Computed values

amorphous In-Ga-O with In:Ga = 1:2, O atom (bonded to 3 Ga; 3.48 Å from the defect) at interstitial H (charge -1; as a hydroxyl; nearest metals In at 2.6 Å, In at 2.7 Å, Ga at 2.9 Å, Ga at 3.0 Å and Ga at 3.2 Å) | HSE06 on r²SCAN geometries (remark: such values missed their lab check; a learned potential made the glass; metals trap two of the electrons, and in HSE06 such forms are almost never as stable as charge +1; includes a lasting rearrangement of the glass) | NQCC C_Q for ¹⁷O 6.04 MHz
amorphous In2O3, O atom (bonded to 4 In; 2.78 Å from the defect) (the lower in coupling of 2 such) at interstitial H (charge -1; as H on metal; nearest metals In at 1.8 Å, In at 2.3 Å, In at 2.5 Å, In at 2.5 Å and In at 3.2 Å) | r²SCAN (remark: such values missed their lab check; a learned potential made the glass; usually not the lowest form at this charge) | NQCC C_Q for ¹⁷O 2.66 MHz | asymmetry parameter of the nuclear quadrupole interaction 0.87
amorphous multicomponent oxide with In, Ga and Zn cations in a mole ratio of 1:3:6, O atom (bonded to 1 In and 3 Zn at 1.98 to 2.09 Å), sample 1, generated by quenching, no defect introduced | LAK on r²SCAN geometries (remark: such values missed their lab check; a learned potential made the glass; the sign means little, as η is near 1) | NQCC C_Q for ¹⁷O 1.80 MHz
low-density amorphous structure of InGaZnO4 at 5.24 grams per cubic centimetre, O atom (bonded to 1 Ga and 3 Zn; 2.77 Å from the defect) at an O vacancy holding one H (charge +1; as H on metal; the missing O was bonded to 1 In, 1 Ga and 1 Zn; nearest metals Ga at 1.5 Å, Zn at 2.4 Å, In at 3.3 Å, Zn at 3.4 Å and Zn at 3.4 Å) | LAK on r²SCAN geometries (remark: such values missed their lab check; a learned potential made the glass) | NQCC C_Q for ¹⁷O -1.41 MHz
amorphous In-Ga-Zn oxide (In:Ga:Zn = 1:1:2), O atom (neighbours Ga at 1.85 Å (which has 4 O), In at 2.08 Å (5 O), In at 2.19 Å (4 O); 3.57 Å from the defect) at an O vacancy (charge 0; the missing O was bonded to 1 In, 1 Ga and 2 Zn; nearest metals Zn at 1.6 Å, In at 1.9 Å, Zn at 2.3 Å, Ga at 2.5 Å and Zn at 3.2 Å) | LAK on r²SCAN geometries (remark: such values missed their lab check; a learned potential made the glass; it may ionize in a larger cell; includes a lasting rearrangement of the glass) | NQCC C_Q for ¹⁷O 3.98 MHz | asymmetry parameter of the nuclear quadrupole interaction 0.62
amorphous Ga-Zn-O with Ga:Zn = 1:2, O atom (bonded to 2 Ga and 2 Zn at 1.87 to 2.38 Å), sample 2, generated by quenching, no defect introduced | HSE06 on r²SCAN geometries (remark: such values missed their lab check; a learned potential made the glass) | NQCC C_Q for ¹⁷O 3.87 MHz
amorphous multicomponent oxide with In, Ga and Zn cations in a mole ratio of 2:1:1, O atom (bonded to 1 In, 1 Ga and 1 Zn; 3.93 Å from the defect) at interstitial H (charge +1; as a hydroxyl; nearest metals Zn at 2.4 Å, In at 2.6 Å, Zn at 2.6 Å, Ga at 2.7 Å and In at 2.8 Å) | LAK on r²SCAN geometries (remark: such values missed their lab check; a learned potential made the glass; includes a lasting rearrangement of the glass) | NQCC C_Q for ¹⁷O 5.57 MHz
amorphous multicomponent oxide with In, Ga and Zn cations in a mole ratio of 3:1:1, O atom (bonded to 4 In; 2.92 Å from the defect) at interstitial H (charge +1; as a hydroxyl; nearest metals In at 2.6 Å, In at 2.6 Å, In at 2.8 Å, In at 2.9 Å and In at 3.1 Å) | HSE06 on r²SCAN geometries (remark: such values missed their lab check; a learned potential made the glass) | NQCC C_Q for ¹⁷O 1.04 MHz
amorphous In-Ga oxide (In:Ga = 2:1), O atom (bonded to 3 In and 1 Ga; 3.05 Å from the defect) at an O vacancy (charge +2; the missing O was bonded to 3 In and 1 Ga; nearest metals Ga at 2.1 Å, In at 2.2 Å, In at 2.6 Å, In at 2.6 Å and Ga at 3.3 Å) | r²SCAN (remark: such values missed their lab check; a learned potential made the glass) | NQCC C_Q for ¹⁷O 4.10 MHz | asymmetry parameter of the nuclear quadrupole interaction 0.28
amorphous multicomponent oxide with In, Ga and Zn cations in a mole ratio of 2:2:1, O atom (bonded to 2 Ga and 1 Zn; 3.06 Å from the defect) at interstitial H (charge -1; as a hydroxyl; nearest metals Zn at 2.2 Å, In at 2.5 Å, In at 2.6 Å, Ga at 2.7 Å and Zn at 2.7 Å) | HSE06 on r²SCAN geometries (remark: such values missed their lab check; a learned potential made the glass; metals trap two of the electrons, and in HSE06 such forms are almost never as stable as charge +1; includes a lasting rearrangement of the glass) | NQCC C_Q for ¹⁷O 5.10 MHz